[MACE-MPA-0 (machine-learned potential)] TaVGa in Imma, No. 74, +0.5% biaxial strain in the (100) plane: elastic strain energy = 0.760 meV per atom, mean in-plane stress σ∥ (positive = tensile) = 1.576 GPa
[PET-OMat-S+D3(BJ) (machine-learned potential)] Ga5Al3TeSe7 in P3m1, No. 156, -2.25% biaxial strain in the (0001) plane: elastic strain energy = 8.892 meV per atom, mean in-plane stress σ∥ (positive = tensile) = -2.613 GPa
[MACE-MPA-0 (machine-learned potential)] Mg4GeSe5 in I4/m, No. 87, +1.5% biaxial strain in the (001) plane, other dimensions held: elastic strain energy = 4.468 meV per atom, mean in-plane stress σ∥ (positive = tensile) = 2.134 GPa
[DFT-PBEsol] Zn4SeS2Te in I-4, -2% biaxial strain in the (100) plane: elastic strain energy = 4.719 meV per atom, mean in-plane stress σ∥ (positive = tensile) = -1.757 GPa
[MACE-MPA-0 (machine-learned potential)] SrCO3 in R3m, -2.25% biaxial strain in the (11-20) plane: elastic strain energy = 4.311 meV per atom, mean in-plane stress σ∥ (positive = tensile) = -2.329 GPa
[DFT-PBEsol] VFe4AlSi2 in R-3m, No. 166, -2.25% biaxial strain in the (10-10) plane, other dimensions held: elastic strain energy = 22.29 meV per atom, mean in-plane stress σ∥ (positive = tensile) = -15.80 GPa
[Hartree-Fock] Cu2HgZrSe2Te2 in Fmm2, No. 42, +1% biaxial strain in the (100) plane: elastic strain energy = 1.062 meV per atom, mean in-plane stress σ∥ (positive = tensile) = 0.526 GPa
[DFT-PBEsol] CdZn3S4 in Amm2, -1.6% biaxial strain in the (001) plane: elastic strain energy = 2.662 meV per atom, mean in-plane stress σ∥ (positive = tensile) = -1.313 GPa
[EAM (force field)] ZrNiCuAl in F-43m, +1.5% biaxial strain in the (001) plane, other dimensions held: elastic strain energy = 4.103 meV per atom, mean in-plane stress σ∥ (positive = tensile) = 2.820 GPa
[BEEF-vdW] Sr2Ca2Mg2AsP3 in Cm, No. 8, +1.5% shear strain between [001] and [010]: elastic strain energy = 0.641 meV per atom, shear stress component = 0.533 GPa
[r2SCAN+D3(BJ)-ATM] InGa4P3Sb2 in R3m, No. 160, +3% biaxial strain in the (0001) plane, other dimensions held: elastic strain energy = 21.18 meV per atom, mean in-plane stress σ∥ (positive = tensile) = 4.319 GPa
[GFN1-xTB (tight binding)] GaAlP2 in R-3m, No. 166, +2% biaxial strain in the (0001) plane: elastic strain energy = 5.433 meV per atom, mean in-plane stress σ∥ (positive = tensile) = 1.649 GPa
[PET-MAD-S 1.6+D3(BJ) (machine-learned potential)] InAlP2 in P3m1, +3% biaxial strain in the (0001) plane, other dimensions held: elastic strain energy = 21.76 meV per atom, mean in-plane stress σ∥ (positive = tensile) = 4.835 GPa
[OFR2] Li2O (lithia) in Fm-3m, No. 225, +2.25% shear strain between [001] and [110] (remark: doubtful: the cell isn't fully relaxed): elastic strain energy = 0.682 meV per atom, shear stress component = 1.466 GPa
[rVV10] hexagonal molybdenum ditelluride, -1.5% uniaxial strain along [1-100], other dimensions held: elastic strain energy = 2.180 meV per atom, uniaxial stress σ (positive in tension) = -1.783 GPa
[DFT-r2SCAN] MgO in P3m1, +3.6% shear strain between [1-100] and [11-20]: elastic strain energy = 2.316 meV per atom, shear stress component = 1.739 GPa
[GFN1-xTB (tight binding)] InAlPAs in R3m, +3% biaxial strain in the (0001) plane, other dimensions held: elastic strain energy = 18.93 meV per atom, mean in-plane stress σ∥ (positive = tensile) = 4.007 GPa
[DFT-PBEsol] rock salt zirconium mononitride in Fm-3m, No. 225, +6.75% shear strain between [001] and [110] (remark: doubtful): elastic strain energy = 18.78 meV per atom
[PET-OMat-S+D3(BJ) (machine-learned potential)] chalcostibite copper antimony disulfide, -2.4% biaxial strain in the (001) plane, other dimensions held: elastic strain energy = 10.46 meV per atom, mean in-plane stress σ∥ (positive = tensile) = -3.686 GPa
[SevenNet-l3i5 (machine-learned potential)] HfSiO4 in I41/amd, +1% uniaxial strain along [001]: elastic strain energy = 1.207 meV per atom, uniaxial stress σ (positive in tension) = 3.513 GPa
[MACE-MPA-0+D3(BJ) (machine-learned potential)] pyrite-type SiN2, +0.5% uniaxial strain along [110]: elastic strain energy = 0.328 meV per atom, uniaxial stress σ (positive in tension) = 2.860 GPa
[DFT-r2SCAN] MgGeN2 in P3m1, -3% uniaxial strain along [0001], other dimensions held: elastic strain energy = 10.68 meV per atom, uniaxial stress σ (positive in tension) = -9.205 GPa
[EAM (force field)] Ta4Mo in R-3m, +1.5% uniaxial strain along [11-20]: elastic strain energy = 2.641 meV per atom, uniaxial stress σ (positive in tension) = 3.260 GPa
[DFT-PBEsol] Fr2AgAsCl6 in Fm-3m, No. 225, +2.4% biaxial strain in the (001) plane, other dimensions held: elastic strain energy = 6.421 meV per atom, mean in-plane stress σ∥ (positive = tensile) = 1.404 GPa
[GAM] La2Zn2AsSbO2 in P4mm, No. 99, +2.4% biaxial strain in the (001) plane: elastic strain energy = 7.954 meV per atom, mean in-plane stress σ∥ (positive = tensile) = 2.710 GPa
[MS2] MgCd3S4 in P-43m, No. 215, -2.4% biaxial strain in the (001) plane, other dimensions held: elastic strain energy = 13.23 meV per atom, mean in-plane stress σ∥ (positive = tensile) = -3.517 GPa
[DFT-r2SCAN] CsI2 in C2/m, -1% biaxial strain in the (100) plane: elastic strain energy = 0.461 meV per atom, mean in-plane stress σ∥ (positive = tensile) = -0.142 GPa
[MACE-MPA-0 (machine-learned potential)] MgMnNi4Au2N2 in I4/mmm, No. 139, -1% biaxial strain in the (100) plane (remark: not the ground state): elastic strain energy = 1.954 meV per atom, mean in-plane stress σ∥ (positive = tensile) = -2.646 GPa
[r2SCAN+D3(BJ)] Mg2BrI3 in Pm, +3% uniaxial strain along [010], other dimensions held: elastic strain energy = 4.435 meV per atom, uniaxial stress σ (positive in tension) = 1.394 GPa
[PET-OMat-S (machine-learned potential)] Ti2Sn in P63/mmc, No. 194, -1.5% biaxial strain in the (0001) plane: elastic strain energy = 8.031 meV per atom, mean in-plane stress σ∥ (positive = tensile) = -4.799 GPa
[DFT-r2SCAN] beta-HfMo2O8 in C2/c, +1% biaxial strain in the (001) plane: elastic strain energy = 1.596 meV per atom, mean in-plane stress σ∥ (positive = tensile) = 1.944 GPa
[DFT (LDA)] diamond (carbon), +1.2% uniaxial strain along [111]: elastic strain energy = 2.387 meV per atom, uniaxial stress σ (positive in tension) = 14.59 GPa